First-principles data

insertion of GaCl into the H3Si–SiH3 bond by CCSD(T) (Psi4, basis: cc-pV(T+d)Z) -> singlet–triplet splitting of the attacking species 349.22 kJ mol⁻¹
Σ13 coincidence site lattice boundary on the (134) plane in molybdenum by PET-MAD (a learned potential) -> grain-boundary energy γ_GB 1.74 J m-2, excess volume per unit grain boundary area 0.192 Å
substitutional Sb on Si site 2 (2 Mo and 3 Si neighbors) in layer 1 of the a-Mo0.33Si0.67/Si interface (sample 1) by r2SCAN (VASP, unrelaxed, k points: 4, spin orbit: False) -> segregation energy ΔE_seg vs. bulk -0.55 eV, electron injection barrier shift -0.097 eV
Σ3(111) grain boundary in Co with substitutional N at the tight site (4-fold supercell) by r2SCAN (our DFT code, mesh ang: 32) -> per-defect segregation energy 0.85 eV, grain-boundary energy γ_GB 0.79 J m-2
Cu Σ5(210) grain boundary with S at both interstitial site 1 and the loose substitutional site by PET-MAD (a learned potential) -> per-defect segregation energy -1.00 eV, excess volume per unit grain boundary area 2.79 Å
substitutional arsenic dopant at the amorphous-Ti0.50Si0.50-on-Si contact (wide sample 5, atomic layer 1, Si site 7, neighbouring atoms: 1 Ti and 3 Si) by HSE06 with spin–orbit coupling -> segregation energy ΔE_seg vs. bulk -0.7 eV, electron injection barrier shift -0.085 eV
In for Ge in plane 3 (site 4, with 1 Ti, 1 Ge and 3 Si as neighbours) at a contact of amorphous Ti0.33(Si,Ge)0.67 on Si0.5Ge0.5, sample 4 by HSE06 with spin–orbit coupling -> segregation energy ΔE_seg vs. bulk -0.76 eV, electron injection barrier shift 0.469 eV
atom of potassium moving across linkage 15 (Si²⁺-O-Si⁴⁺, bond angle of 142 degrees) in model A of the interface between Si(001) and SiO2 by r2SCAN (VASP, on a learned potential's structure, mesh: 2, repeats: 2x1x1) -> E_form vs. the atom in crystalline Si -6.21 eV
O hopping along O-Si⁴⁺-O in amorphous SiO2, model B (around 32: Si-O-Si 129° and 137°) by HSE06 (CP2K, on relaxed structures, auxiliary basis: admm-tz2p) -> hop reaction energy (E_FS − E_IS) 0.150 eV
Si0.5Ge0.5 contacted by amorphous Ti0.50(Si,Ge)0.50 (sample 2) with P in place of Ge at site 1 of plane 2 (neighboring atoms: 2 Ge, 2 Si) by r2SCAN (VASP, relaxed, k points: 4) -> segregation energy ΔE_seg vs. bulk -0.52 eV, electron injection barrier shift -0.124 eV, change in volume relative to the undoped structure -2.29 Å3
a (10-11) grain boundary in Ru by r2SCAN (CP2K, on a learned potential's structure, transmission mesh ang: 130) -> specific resistance AR 0.268 fΩ m²
chemisorbed O on 1 ML Pt/Ir(111) after dosing 1000 L of O2 at 450 K by kinetic Monte Carlo on PET-MAD (a learned potential) -> O adatom coverage 0.43 ML